At the r2SCAN+rVV10 level, the (010) Ca$_{2}$NiCuSn$_{4}$ surface (Amm2) (10.9 Å film) (remark: doubtful: it includes the strain energy of another functional's geometry) shows a surface energy γ of 0.9 J/m².
At the r2SCAN+D4 level, the (100) LiSrBi surface (Pnma) (4.0 Å film) shows an EA of 1.7 eV.
According to HSE06+D3(BJ), Br$_{\mathrm{Se}}$ in NbSn$_{4}$S$_{8}$Se$_{2}$ (P$\bar{3}$m1) (1 in 6) has a D(E) averaged from about 0.4 eV below to about 0.4 eV above E$_{F}$ of 0.190 states/eV per atom.
According to WC, the (11$\bar{2}$0) MgZn$_{2}$N$_{2}$ surface (P$\bar{3}$m1) (9.9 Å film) has a VBM depth below vacuum of 4.2 eV.
At the HISS level, the (11$\bar{2}$0) Co$_{2}$AgAl surface (P$\bar{6}$m2) (6.7 Å film) shows a workfunction of 4.2 eV.
According to PET-OMAD-S (machine-learned potential), the (010) BaZnO$_{2}$ surface (Pna2$_{1}$) (11.0 Å film) has a surface energy γ of 0.5 J/m².
According to SevenNet-l3i5 (machine-learned potential), Sc$_{2}$Ir (Fd$\bar{3}$m) has a heat of formation of -0.8 eV atom⁻¹.
At the r2SCAN meta-GGA level, a slab model of the (110) surface of YSi$_{2}$ (about 8 Å thick) shows a workfunction of 3.8 eV.
At the GGA-PBEsol level, K2AcBiTe4 (P2/m) shows a bulk modulus B$_{0}$ of 26 GPa.
According to r2SCAN+rVV10, neutral Va$_{\mathrm{Zr}}$ (next to 6 Se) in ZrPtSe$_{2}$Te$_{2}$ (P3m1) (36-atom cell) has a D(E) averaged from about 0.4 eV below to about 0.4 eV above E$_{F}$ of 0.323 states/eV per atom.
According to r2SCAN+SOC, Ca$_{2}$YAu$_{3}$ (Cmmm) has a D(E) averaged from about 0.4 eV below to about 0.4 eV above E$_{F}$ of 0.535 states/eV per atom.
At the GGA-PBEsol level, Ga$_{\mathrm{Au}}$ in Hf$_{4}$AuGeN$_{2}$ (P$\bar{6}$m2) (1 in 4) (remark: doubtful) shows a D(E) averaged from about 0.4 eV below to about 0.4 eV above E$_{F}$ of 0.385 states/eV per atom.
At the r2SCAN+SOC level, In$_{\mathrm{Au}}$ in Pd$_{9}$Au$_{2}$Ag (P4/mmm) (25% In) shows a D(E) averaged from about 0.4 eV below to about 0.4 eV above E$_{F}$ of 0.972 states/eV per atom.
According to r2SCAN meta-GGA, Nb$_{\mathrm{Sc}}$ in YScRhNi (F$\bar{4}$3m) (1 in 8) has a D(E) averaged from about 0.4 eV below to about 0.4 eV above E$_{F}$ of 0.641 states/eV per atom.
According to HISS, neutral Va$_{\mathrm{Ir}}$ (site 2 of 3) in Ir$_{5}$In$_{3}$ (Cmmm) (32-atom cell) has a D(E) averaged from about 0.4 eV below to about 0.4 eV above E$_{F}$ of 0.466 states/eV per atom.
According to SCAN+rVV10, Mg$_{\mathrm{Pt}}$ in A15 Nb$_{3}$Pt (Pm$\bar{3}$n) (1 in 8) has a D(E) averaged from about 0.4 eV below to about 0.4 eV above E$_{F}$ of 0.947 states/eV per atom.
According to HSE06 hybrid DFT, ScZn$_{2}$ (P$\bar{6}$2m) has a D(E) averaged from about 0.4 eV below to about 0.4 eV above E$_{F}$ of 0.385 states/eV per atom.
According to r2SCAN meta-GGA, the (110) surface of Zr3Ti2Zn (P4/mmm) (6.4 Å film) has a computed VBM–CBM gap of 0.0 eV.
According to r2SCAN meta-GGA, CaMg2Cu2 (C2/m) has a lattice parameter a of 10.40 Å, a b of 4.060 Å and a c-axis lattice parameter of 5.212 Å.
At the r2SCAN meta-GGA level, the (001) Ir$_{8}$Al surface (I4/mmm) (7.7 Å film) shows an average nearest-neighbour interatomic distance of 2.640 Å, a film thickness measured between the outermost atomic centers of 5.656 Å and a shortest interatomic distance of 2.628 Å.
According to GGA-PBEsol, neutral Va$_{\mathrm{Mn}}$ in MnCoP$_{6}$ (C2/m) (32-atom cell) has a D(E) averaged from about 0.4 eV below to about 0.4 eV above E$_{F}$ of 0.420 states/eV per atom, a spin polarisation in the vicinity of the Fermi level of -43.07 %, a net spin magnetization integrated over the cell of 3.151 Bohr magnetons and a max. atomic spin moment m$_{s}$ of 1.470 Bohr magnetons.
According to rev-vdW-DF2, neutral W$_{\mathrm{Mo}}$ (site 1 of 2) in W$_{2}$Mo$_{2}$Se$_{3}$Te$_{5}$ (P3m1) (36-atom cell, from the pure elements) has a ΔE$_{f}$ of 0.5 eV.
According to r2SCAN meta-GGA, the (110) La$_{3}$Zn$_{2}$Al surface (P4/mmm) (10.4 Å film) has an average nearest-neighbour interatomic distance of 3.169 Å, a film thickness measured between the outermost atomic centers of 8.107 Å and a shortest interatomic distance of 3.061 Å.
According to HISS, neutral Co$_{\mathrm{Pd}}$ in PdPtCo$_{2}$Ge$_{2}$ (P4mm) (24-atom cell) has a D(E) averaged from about 0.4 eV below to about 0.4 eV above E$_{F}$ of 0.231 states/eV per atom, a spin polarisation in the vicinity of the Fermi level of 11.78 %, a net spin magnetization integrated over the cell of 13.55 Bohr magnetons and a max. atomic spin moment m$_{s}$ of 2.208 Bohr magnetons.
At the HSE06 hybrid DFT level, a (0001) film of TaNb2Co9 (about 12 Å thick (on the ordered crystal's own axes)) (remark: doubtful) shows a workfunction of 4.9 eV.
At the GGA-PBEsol level, a neutral Ga vacancy (site 2 of 4) in Ga4AlSb5 (Cm) (30-atom cell) shows a mean outward displacement of first-shell atoms from the defect site of -0.341 Å and a largest displacement of a host atom of 0.401 Å.
According to HSE06 hybrid DFT, AuCu$_{3}$ (Pmmm) has a D(E) averaged from about 0.4 eV below to about 0.4 eV above E$_{F}$ of 0.232 states/eV per atom.
At the r2SCAN+D3(BJ)-ATM level, the (10$\bar{1}$0) Y$_{3}$PtZn$_{3}$Si$_{2}$ surface (P$\bar{6}$2m) (11.7 Å film) shows a workfunction of 3.0 eV.
According to PET-OMAD-S (machine-learned potential), Zr$_{\mathrm{Hf}}$ in HfSb (P2$_{1}$3) (1 in 16) has a substitution energy of -0.4 eV.
According to GGA-PBEsol, ZnSn2Bi (R3m) has a lowest zone-center optical phonon frequency (negative if imaginary) of 63.39 cm⁻¹.
At the vdW-DF2 level, neutral Au$_{\mathrm{Pd}}$ (4-fold site) in La$_{2}$Pd$_{3}$AuP$_{4}$ (P$\bar{4}$m2) (40-atom cell) shows a D(E) averaged from about 0.4 eV below to about 0.4 eV above E$_{F}$ of 0.356 states/eV per atom.
At the r2SCAN meta-GGA level, Ir$_{\mathrm{Co}}$ (site 2 of 3) in Ru$_{2}$Co$_{3}$Ni$_{5}$ (P3m1) (16.7% Ir) shows a D(E) averaged from about 0.4 eV below to about 0.4 eV above E$_{F}$ of 1.143 states/eV per atom, a spin polarisation in the vicinity of the Fermi level of -38.00 %, a net spin magnetization integrated over the cell of 15.04 Bohr magnetons and a max. atomic spin moment m$_{s}$ of 1.970 Bohr magnetons.